Q: What does r²SCAN+rVV10 give for La4S2I3 [P-3m1]?
A: The work function of the lowest termination of the easiest face is 3.97 eV.